Calculated properties

Compound, Space group, Case, Method, Average DOS within approximately ±0.2 eV of the Fermi level [states/eV per atom]
Ta2W, Fmmm, "(100) surface, 4.8 Å film", DFT (LDA), 0.834
C49 ZrSi2, -, -, DFT-PBEsol, 0.223